Calculated properties

Formula; Space group; System; Theory; Result; measured
zinc blende ZnTe; -; under +2.4% shear between [110] and [001]; HISS; "theoretical direct band gap 2.564 eV; hole effective mass (harmonic mean over directions) 0.260 m_e; strain energy 1.780 meV per atom; shearing stress 0.854 GPa"; "unstrained ZnTe (cubic, F-43m): band gap = 2.25 eV (300 K); unstrained ZnTe (zincblende, F-43m): hole mass = 0.65 m_e"
4BS (O₈Pb₅S); -; (001) plane strained biaxially by +2%; HSE06 hybrid DFT; theoretical direct band gap 3.396 eV; -
Na₂Se₄SnZn; I-42m; 2 GPa; DD-RSH-CAM; theoretical direct band gap 2.981 eV; -
Hg₂S₅Zn₃; R3m; uniaxial [1-100] strain of -3%, laterally clamped; r2SCAN meta-GGA; theoretical direct band gap 0.922 eV; -